Simulation summary

Task: estimate the r2SCAN+D4 result for monoclinic Zn₃HgS₃Se (space group Pm).
Answer: calculated band gap 1.1 eV

Task: estimate the PBEsol+DMFT result for tetragonal MgZr₂Rh (space group P4mm) (at 6 GPa).
Answer: calculated band gap 0.0 eV

Q: What does HSE06+D3(BJ) give for PF3 (space group Ama2) (at 1 GPa)?
A: The calculated band gap is 7.3 eV.

Task: estimate the HSE result for TiVCr4 (space group F-43m) (on the lattice of TiTaCr4).
Answer: calculated band gap 0.0 eV

Q: What does HSE06@PBE give for MgCd2S3 (space group P3m1) (+3.6% biaxial strain in the (0001) plane)?
A: The calculated band gap is 2.3 eV.

Task: estimate the HSE result for tetragonal Pb₃GeO₈ (space group P4̄m2) (remark: doubtful).
Answer: calculated band gap 0.4 eV

Task: estimate the r2SCAN+rVV10 result for SnMoTe4 (space group P-6m2).
Answer: calculated band gap 0.0 eV

Task: estimate the GGA-PBEsol result for tetragonal Y₂Sc₂Si₂N (space group I4/mmm).
Answer: calculated band gap 0.0 eV

Q: What does revTPSS give for tetragonal LaIrAs (space group I4₁md) (+1% (100) biaxial strain)?
A: The calculated band gap is 0.0 eV.
Experiment gives unstrained LaIrAs (I41md) a band gap of 0 eV (a metal, no gap).

Task: estimate the HSE result for orthorhombic CaYRh₂ (space group Cmmm).
Answer: calculated band gap 0.0 eV

Task: estimate the DFT-LDA result for monoclinic CsInS₂ (space group C2/c) (lattice fixed to that of CsGaS₂).
Answer: calculated band gap 2.3 eV

Q: What does DFT-LDA give for VNO2F6 (space group Cmmm) (at 4 GPa)?
A: The calculated band gap is 3.2 eV.

Q: What does rev-vdW-DF2 give for monoclinic CdZn₅STe₅ (space group Cm)?
A: The calculated band gap is 0.6 eV.

Q: What does BEEF-vdW give for orthorhombic AgAuSn₈ (space group C222) ((100) in-plane biaxial strain of +2%, no out-of-plane cell relaxation) (remark: doubtful: it relaxed to a cell whose proportions differ from the given one's by over 8%)?
A: The calculated band gap is 0.0 eV.

Q: What does HSEsol give for CdCu2SnTe3Se (space group Cm)?
A: The calculated band gap is 0.7 eV.

Task: estimate the HSE06+D3(BJ) result for trigonal Sn₄GeS₄Se₆ (space group P3m1).
Answer: calculated band gap 0.7 eV